{"formula": "Sn4CdHg3Se8", "sg": "R3m", "xc": "LDA", "remark": "doubtful: it includes the strain energy of another functional's geometry", "ΔH_mix relative to SnHgSe2 (R3m) and SnCdSe2 (R3m) [meV atom⁻¹]": -0.194}